gas-phase protolysis CoCp(CO)2 + HCOOH → Co(HCOO)(CO)2 + CpH by transition-state theory with Eckart tunneling on PBE0-D3(BJ)//ωB97X-D3(BJ) (remark: the same calculation in ωB97M-V missed its lab check on rates; needs a change of spin, so may be far slower) -> log10 of the HPL rate coefficient (cm³ molecule⁻¹ s⁻¹) on the triplet PES at 100 °C -21.6, log10 of the HPL rate coefficient (cm³ molecule⁻¹ s⁻¹) on the triplet PES at 200 °C -19.9, log10 of the HPL rate coefficient (cm³ molecule⁻¹ s⁻¹) on the triplet PES at 300 °C -18.7, log10 of the HPL rate coefficient (cm³ molecule⁻¹ s⁻¹) on the triplet PES at 400 °C -17.9
amorphous ternary oxide containing indium and zinc in a mole ratio of 1 to 2, O atom (bonded to 2 In and 2 Zn at 1.98 to 2.52 Å), quenched sample no. 1, free of defects by LAK on r2SCAN geometries (remark: such values missed their lab check; a learned potential made the glass) -> nuclear quadrupole coupling constant C_Q of ¹⁷O 2.69 MHz
NH<sub>2</sub>/NH-terminated amorphous Si<sub>3</sub>N<sub>4</sub> (4.3 NH<sub>2</sub>/nm², 4.3 NH/nm²), RuO4 adsorbed on a full inhibitor layer of pivalic acid (bound by tBuCOOH + NH2* → C5H9O2* + NH3; 3.4 per nm²), less one molecule per cell,, cell footprint 1.16 nm² by transition-state theory on rev-vdW-DF2//r2SCAN+rVV10 (remark: not checked against measurements; one patch of a glass that a learned potential made; the slab has a lower form; with estimated vibrations) -> Arrhenius E<sub>a</sub> for molecular desorption at 250 °C 0.48 eV, log10[k<sub>des</sub>,mol (s⁻¹)] at 150 °C 9.7, log10[k<sub>des</sub>,mol (s⁻¹)] at 250 °C 10.8, log10[k<sub>des</sub>,mol (s⁻¹)] at 350 °C 11.5
the gas-phase dissociation WCp → W + Cp by CCSD(T)//ωB97X-D3(BJ) (remark: not checked against measurements; some of this molecule's thresholds have a large triples correction; a ground state's spin is unsure; a structure keeps a stray imaginary mode) -> bond strength (BDE, 0 K) 3.43 eV
CH<sub>3</sub>NH<sub>2</sub> on the (111) surface of rhodium by r2SCAN+rVV10//rev-vdW-DF2 (remark: the same calculation in rev-vdW-DF2 missed its lab check; the slab's lower magnetic state isn't used) -> ΔE<sub>ads</sub> (negative for stable adsorption) -1.50 eV, formation energy relative to CH<sub>4</sub>(g), NH<sub>3</sub>(g) and H<sub>2</sub>(g) -0.35 eV
the aqueous cleavage of the Ge-O bond of GeCl2(OH)-OGeH3 (a cluster model of GeO2) by HF with H3O⁺, 3 further explicit waters, etchant at 1 mol/L, its parts already together, associative path by LC-ωPBE-D3(BJ)/SMD//B3LYP-D4 (remark: this method missed its lab check) -> maximum Gibbs energy rise from the reactants or any minimum to a later transition state at 25 °C 47.0 kJ mol⁻¹, per-bond log10 TST rate (rate in s⁻¹) for 1 M preassociated etchant at T = 25 °C 4.6
Mo on the Sc sublattice at the Σ5 (210)[001] symmetric tilt GB of Cu3Au-type Al<sub>3</sub>Sc, solute coverage of one atom per 1.12 nm² by DFT-r2SCAN (remark: not checked against measurements) -> Δ(2γ_int) per solute atom in the Rice-Wang model, solute at its most stable site on either fracture surface (negative = embrittling) -0.24 eV, change in the Griffith work of interfacial separation due to the solute (most stable site on either fracture surface) -0.03 J/m², segregation energy at the free surface for the solute in its preferred site on either fracture surface, zero at a substitutional site in bulk Al<sub>3</sub>Sc (negative = segregates) -0.66 eV
non-crystalline In–Ga–Zn oxide with [In]:[Ga]:[Zn] = 1:3:2, metal with a share of the trapped electrons at an O vacancy holding one H (charge -1; with two electrons trapped on metals) by r2SCAN ΔSCF (remark: not checked against measurements; a learned potential made the glass; some sites may ionize in a larger cell; some sites aren't minima in HSE06; some sites include a lasting rearrangement of the glass; most sites are probably less stable than at charge +1) -> 1σ of the Ga 2p CLS (N = 14 sites with Ga as that atom) 0.32 eV
hexagonal Zr [#194], Cu diffusion by exchange with a vacancy, replacing zirconium, with a zirconium-site vacancy as its partner by optB86b-vdW on r2SCAN geometries (remark: the same calculation in r2SCAN missed its lab check on differences between solutes) -> E<sub>a</sub> for diffusion, equilibrium c<sub>v</sub> 2.91 eV, Q at fixed vacancy concentration 0.75 eV
c-Si, Re<sub>Si</sub>, overall spin moment 1 μB when the defect charge is 0, 0 μB when it is -1 by DFT-HSE06 (remark: such values missed their lab check) -> photoluminescence linewidth at 0 K for recombination of a conduction-band electron with the defect in charge state 0 0.11 eV, emission bandwidth at 0 K for hole capture by a center of charge -1 0.11 eV
bare AlN(10-10), C atom (in CH3In; bonded to 3 H and In) of reacted InMe3 (split into CH3In (on N) and 2 × CH3 (on Al)), coverage 1.08 per nm² by r2SCAN on r2SCAN+rVV10 geometries (remark: other products may be lower) -> ground-state partial charge on C from Bader analysis -0.38 e, final-state Bader charge of C, including the core-hole charge -1.21 e, adsorbate Bader electron gain in the core-hole state (overstates charge transfer) 0.32
the reaction H2* → 2 H* on Si-terminated MnP-type RhSi(011) (axes b < a < c) by optB88-vdW//rev-vdW-DF2 (remark: not checked against measurements) -> reaction energy relative to isolated adsorbed species, without coadsorbate interactions -0.55 eV
hydrolytic cleavage of the Si–N bond of SiF<sub>2</sub>-NH in the cyclic silicon nitride cluster SiF<sub>2</sub>NH(SiH<sub>2</sub>NH)<sub>2</sub> by aqueous acid (H<sub>3</sub>O⁺), microsolvated by 3 extra waters, 1 mol/L etchant, associative route by ωB97M-V/SMD//B3LYP-D4 (remark: this method missed its lab check; ωB97M-V's Si-N barriers are far below those from measured etch rates) -> maximum Gibbs energy rise from the reactants or any minimum to a later transition state at 25 °C 58.4 kJ mol⁻¹, log10(k<sub>Eyring</sub>/s⁻¹) per bond at 25 °C with 1 mol/L etchant 2.6, log10 of the dilute-limit bimolecular TST rate constant per bond in M⁻¹ s⁻¹ at 25 °C 2.6
gaseous Cu(acac)2, name: bis(acetylacetonato)copper by r2SCAN-D4//ωB97X-D3(BJ) (remark: not checked against measurements; a ground state's spin is unsure) -> IP_ad 7.58 eV
alpha-MoSi2 [I4/mmm] by LAK (remark: not checked against measurements) -> combined area of the spin-up and spin-down Fermi surfaces 4.62 Å⁻², average Fermi velocity 6.40 ×10⁵ m/s, DOS at E<sub>F</sub> 0.0609 states/(eV atom)
amorphous ternary oxide containing indium and gallium in a mole ratio of 2 to 1, In atom (bonded to 6 O; 3.72 Å from the defect) at an O vacancy holding two H (charge 0; as two H on metals; the missing O was bonded to 3 In and 1 Ga; nearest metals Ga at 1.9 Å, In at 2.2 Å, In at 2.3 Å, In at 2.5 Å and In at 3.4 Å) by LAK on r2SCAN geometries (remark: such values missed their lab check, which had only other elements; a learned potential made the glass) -> ¹¹⁵In C_Q 94 MHz
pair of neutral Te atoms in vacuum, Φ = V/V<sub>C</sub>, with V<sub>C</sub> the bare-nucleus Coulomb repulsion, lowest electronic state found by scalar-relativistic r2SCAN (remark: not checked against measurements) -> Coulomb screening function at an internuclear distance of 2.4 Å -0.000178
InGaZnO<sub>4</sub> in the amorphous phase, O atom (bonded to 2 In and 1 Ga; 3.87 Å from the defect) at an O vacancy (charge 0; the missing O was bonded to 2 In and 1 Ga; nearest metals In at 1.9 Å, In at 1.9 Å, Ga at 3.0 Å, In at 3.1 Å and Ga at 3.5 Å) by LAK on r2SCAN geometries (remark: such values missed their lab check; a learned potential made the glass) -> nuclear quadrupole coupling constant C_Q of ¹⁷O 4.66 MHz
beta-Mn-type Mo<sub>3</sub>Al<sub>2</sub>C, geometry optimized at the r²SCAN level by DFT-HSE06 -> ballistic conductance per unit area across the (001) plane 0.328 ×10¹⁵ S/m², ballistic conductance per unit area across the (110) plane 0.315 ×10¹⁵ S/m², ballistic conductance per unit area across the (111) plane 0.321 ×10¹⁵ S/m²
hexagonal Lu<sub>5</sub>Sn<sub>3</sub> [#193], geometry optimized at the r²SCAN level by HSE06 + Boltzmann transport with a constant mean free path (remark: the same calculation in r2SCAN missed its lab check; may not be converged) -> ordinary Hall coefficient for B ∥ a and ω<sub>cτ</sub> ≪ 1 at 295 K (R<sub>H</sub> < 0 for electrons) -7.52 ×10⁻¹⁰ m³/C, weak-field ordinary Hall constant at 295 K for a c-axis field (positive if hole-like) -9.57 ×10⁻¹⁰ m³/C, orientationally averaged weak-field ordinary Hall coefficient at 295 K -8.20 ×10⁻¹⁰ m³/C
isolated Ru adatom on Mo(110) with a 0.5 ML (2×1) overlayer of O occupying threefold hollow sites by RPBE (remark: the same calculation in r2SCAN+rVV10 missed its lab check on barriers; a lower site may have been missed; the adatom is metastable, as it's lower once it enters or rearranges the surface; it may sink or react before it hops) -> E<sub>d</sub> (hopping, easiest direction) 0.895 eV, adatom migration barrier for hopping in the second most favourable direction 1.160 eV
Pt atom at the [1-210]-axis symmetric tilt grain boundary on the (10-12) plane of hcp Ru, substituted for the most compressed Ru atom, one solute atom per 0.69 nm² of grain boundary by DFT-r2SCAN (remark: this method missed its lab check) -> E<sub>seg</sub> relative to a substitutional site in bulk Ru (negative if bound) 0.10 eV
bare W(110), reaction Mo(NtBu)2(NMe2)2 → Mo(NtBu)2(NMe2)* + NMe2* (Mo(NtBu)2(NMe2)2 = bis(tert-butylimido)bis(dimethylamido)molybdenum) at a full inhibitor layer of butanal (bound by butanal → C4H7O* + ½ H2; 4.0 per nm²), less one molecule per cell,, 1.48 nm² cell by r2SCAN+rVV10 (remark: the inhibitors move aside, over an unknown barrier) -> Bader partial charge on the reacting Mo atom in the transition-state structure 2.21 e, Bader partial charge on the reacting N atom in the transition-state structure -1.18 e
an As dangling bond (backed by two Ga) near the interface of Al2O3 on As-terminated GaAs(001), 0.7 Å into the GaAs from interface 1, the upper As-terminated (001) face of GaAs against Al2O3, total charge 0, reaction: among the atoms of As• + HF, a step that breaks As-As, O-Al and F-H and forms As-H, As-As and Al-F by LC-ωPBE (remark: one path at one site in one model; a more direct path may be much lower; an end point may not be fully relaxed; may include a change elsewhere in the stack; not checked against measurements) -> transition-state energy relative to the isolated neutral dangling bond and gas-phase HF 0.49 eV